Computed values

| crystal | space group | case | functional | remark | result |
|---|---|---|---|---|---|
| MgLa2Au3Ga4 | P-4m2 | - | r2SCAN meta-GGA | - | density of states within about 0.4 eV of the Fermi level 0.473 states/eV per atom |
| PdScSi | Pnma | Ge substituting for Si (GeSi), 1 out of 8 | SOGGA | - | density of states within about 0.4 eV of the Fermi level 0.581 states/eV per atom |
| Ag7Al | P4/mmm | Zn substituting for Al, 1 in 4 | DFT (PBEsol) | doubtful | density of states within about 0.4 eV of the Fermi level 0.294 states/eV per atom |
| Ru3Ta4W | I4/mmm | neutral Ta vacancy (VTa), 32 atoms/cell | HSE03 | - | density of states within about 0.4 eV of the Fermi level 0.413 states/eV per atom |
| PdPt2Si4 | R-3m | neutral Si self-interstitial (Si_{i}), 28 atoms/cell | SOGGA | - | density of states within about 0.4 eV of the Fermi level 0.286 states/eV per atom |
| Al2Sc3Zn9 | C2/m | Nb substituting for Sc (NbSc) (12-fold site), 1 out of 6 | DFT (PBEsol) | - | density of states within about 0.4 eV of the Fermi level 0.466 states/eV per atom |
| OPb3Zr5 | P63/mcm | Cl substituting for O (ClO), 1 out of 4 | HSE03 | - | density of states within about 0.4 eV of the Fermi level 0.455 states/eV per atom |
| Mg5Pd | P4/mmm | neutral Pd vacancy, 24-atom cell | HSEsol | - | density of states within about 0.4 eV of the Fermi level 0.326 states/eV per atom |
| Ti3Co2Pd2As4 | Pm | neutral As vacancy (next to 3 Co, 1 Pd and 4 Ti), 33-atom cell | DFT (PBEsol) | - | density of states within about 0.4 eV of the Fermi level 0.721 states/eV per atom; spin polarisation near the Fermi level -6.41 %; net spin moment of the cell 2.155 μB; largest spin moment on one atom 0.611 μB |
| Sr2Ir4AlGe3 | P-4m2 | neutral Ir vacancy (site 1 of 3), 30-atom cell | r2SCAN meta-GGA | - | density of states within about 0.4 eV of the Fermi level 0.461 states/eV per atom |
| IrNi3Si4 | R3 | neutral Ir vacancy (VIr), 32 atoms/cell | r2SCAN meta-GGA | - | density of states within about 0.4 eV of the Fermi level 0.330 states/eV per atom |
| CoGe2Hf2NiSi2 | Pm | - | HSE06 hybrid DFT | - | density of states within about 0.4 eV of the Fermi level 0.300 states/eV per atom; energy of mixing from Hf2CoNiSi4 and Hf2CoNiGe4 in the Pm structure 11.65 meV/atom |